DFT results

Al2Se3 (Cc, #9), (001) in-plane biaxial strain of +2% by r2SCAN+rVV10 → strain energy per atom 4.331 meV atom⁻¹, half-trace of the in-plane stress tensor (compression negative) 1.308 GPa
BaCa2SeO6 (R-3, #148), (0001) in-plane biaxial strain of -1% by r2SCAN meta-GGA → strain energy per atom 2.223 meV atom⁻¹, half-trace of the in-plane stress tensor (compression negative) -2.538 GPa
Au2BrI (P-42_1m, #113), -0.5% uniaxial strain parallel to [110] by PET-MAD-S 1.6+D3(BJ) (machine-learned potential) → strain energy per atom 0.044 meV atom⁻¹, uniaxial stress (tension positive) -0.097 GPa
Ba5Ta4O15 (P-3m1), +1% biaxial strain in the (0001) plane by DFT (PBEsol) → strain energy per atom 2.371 meV atom⁻¹, half-trace of the in-plane stress tensor (compression negative) 2.662 GPa
SnPb3STeSe2 (Pmm2, #25), under uniaxial strain of +2% in the [100] direction, other dimensions fixed by PET-OMat-S (machine-learned potential) → strain energy per atom 2.599 meV atom⁻¹, uniaxial stress (tension positive) 1.344 GPa
GeC (R-3m, #166), (10-10) in-plane biaxial strain of +3% by OFR2 → strain energy per atom 25.16 meV atom⁻¹, half-trace of the in-plane stress tensor (compression negative) 10.87 GPa
CdHgSeTe (Pm), -0.8% uniaxial strain along [001] by N12 → strain energy per atom 0.287 meV atom⁻¹, uniaxial stress (tension positive) -0.307 GPa
SiP (P-3m1, #164), (0001) in-plane biaxial strain of +2% by r2SCAN+D3(BJ) → strain energy per atom 10.30 meV atom⁻¹, half-trace of the in-plane stress tensor (compression negative) 3.982 GPa
atokite (Pd3Sn), (001) in-plane biaxial strain of +1.2% by DFT (PBEsol) → strain energy per atom 2.273 meV atom⁻¹, half-trace of the in-plane stress tensor (compression negative) 2.230 GPa
Bi2ScAlO6 (R3, #146), (0001) in-plane biaxial strain of +1.5% by r2SCAN meta-GGA → strain energy per atom 5.517 meV atom⁻¹, half-trace of the in-plane stress tensor (compression negative) 4.597 GPa
CdI2-type VI2 (P-3m1), +1.5% uniaxial strain along [1-100] by MACE-MPA-0+D3(BJ) (machine-learned potential) → strain energy per atom 1.323 meV atom⁻¹, uniaxial stress (tension positive) 0.876 GPa
MgS (P4_2/mnm, #136), (110) in-plane biaxial strain of +1% by PET-MAD-S 1.6+D3(BJ) (machine-learned potential) → strain energy per atom 1.247 meV atom⁻¹, half-trace of the in-plane stress tensor (compression negative) 0.882 GPa
MgZnS2 (P-4m2, #115), (001) in-plane biaxial strain of +1% by r2SCAN meta-GGA → strain energy per atom 0.842 meV atom⁻¹, half-trace of the in-plane stress tensor (compression negative) 0.671 GPa
ScAlN2 (R-3m), +2.25% shear strain between [1-100] and [11-20] by DFT (PBEsol) → strain energy per atom 2.719 meV atom⁻¹, shear component of the stress tensor 3.982 GPa
Ag3VTe4 (P-43m, #215), (110) in-plane biaxial strain of -2% by PET-OMat-S (machine-learned potential) → strain energy per atom 2.657 meV atom⁻¹, half-trace of the in-plane stress tensor (compression negative) -0.512 GPa
Cd2HgS2Te (Imm2), -1.5% biaxial strain in the (010) plane by r2SCAN meta-GGA → strain energy per atom 3.190 meV atom⁻¹, half-trace of the in-plane stress tensor (compression negative) -1.193 GPa